Calculated properties

Crystal; Case; Theory; Remark; QTAIM charge of the attacked S center [e]; Bader charge of the leaving sulfur [e]; Bader charge on the N atom of the molecule [e]; net atomic charge of the transferred H from Bader analysis [e]
a-GeS2; reaction S-S + NH3 → S-NH2 + H-S of one molecule with one S-S bond, at one 2.06 Å bond picked as typical, with the attacked S bonded to 1 S and 1 Ge, and the leaving S to 1 S and 1 Ge at an angle of 94° to the bond, in the product; r2SCAN+rVV10; a learned potential made the glass; 0.06; -0.34; -1.22; 0.01